Calculated properties

Zr4O in Pm-3m, No. 221 / DFT (r2SCAN) / lowest zone-centre optic mode frequency (negative when imaginary) 156.8 cm^-1
IBr3 in P-1 / DFT (LDA) / lowest zone-centre optic mode frequency (negative when imaginary) 34.87 cm^-1
La6Cu3Ni in Amm2, No. 38, uniaxial ε_[010] = +1%, ε_⊥ = 0 / DFT (r2SCAN) / lowest zone-centre optic mode frequency (negative when imaginary) -34.14 cm^-1
Cu2InGaTe2Se2 in Fmm2 / DFT-PBEsol / lowest zone-centre optic mode frequency (negative when imaginary) 49.47 cm^-1
Ga2Y2BN5 in Imm2, No. 44 / hybrid DFT (HSE06) / lowest zone-centre optic mode frequency (negative when imaginary) -575.6 cm^-1
SrMgPtGe2 in I-4m2, No. 119, +1.5% (001) biaxial strain / hybrid DFT (HSE06) / lowest zone-centre optic mode frequency (negative when imaginary) 66.61 cm^-1
Ga2AlP3 in P3m1, No. 156 / hybrid DFT (HSE06) / lowest zone-centre optic mode frequency (negative when imaginary) 53.01 cm^-1
CaSi3Ge in Fmm2, No. 42 / DFT-PBEsol / lowest zone-centre optic mode frequency (negative when imaginary) 89.79 cm^-1
KCoO2 in P4/nmm, No. 129, +2% (001) biaxial strain / PET-OMat-S (machine-learned potential) (remark: not the ground state) / lowest zone-centre optic mode frequency (negative when imaginary) 113.2 cm^-1
Nb2C in P-3m1, No. 164, -2.4% uniaxial strain parallel to [0001] / hybrid DFT (HSE06) / lowest zone-centre optic mode frequency (negative when imaginary) 172.6 cm^-1
Ca2Pt3Si in R-3m / DFT-PBEsol / lowest zone-centre optic mode frequency (negative when imaginary) 78.07 cm^-1
LaAlTe2 in Pm, No. 6, -3.6% uniaxial strain parallel to [001] / DFT (LDA) / lowest zone-centre optic mode frequency (negative when imaginary) 77.94 cm^-1